DFT results

Within DD-PBE0 on HSE06 geometries, the scandium–fluorine complex (Sc_{Ga}–Fᵢ) in hexagonal GaN (charge 0, spin 1/2, about Cs symmetry, nucleus: Ga with 4 N at 1.94 to 1.95 Å, 4.15 Å from the atom with the most spin, mean of 2 alike) (remark: this charge is never the stable one; the isotropic part lacks core polarization) is found to have an isotropic ⁶⁹Ga hyperfine coupling a of -2.58 MHz and an axial ⁶⁹Ga hyperfine coupling b (A∥ = a + 2b) of 1.76 MHz.

Within HSE, gallium-site vanadium in beta-Ga₂O₃ (C2/m, no. 12) (charge 0, spin 1, on the Ga site with 6 O at a mean 2.00 Å, about Cs symmetry, nucleus: Ga with 6 O at 1.94 to 2.08 Å, 3.05 Å from the atom with the most spin, mean of 2 alike) (remark: the isotropic part lacks core polarization) is found to have an isotropic ⁶⁹Ga hyperfine coupling a of 42.4 MHz and an axial ⁶⁹Ga hyperfine coupling b (A∥ = a + 2b) of 0.99 MHz.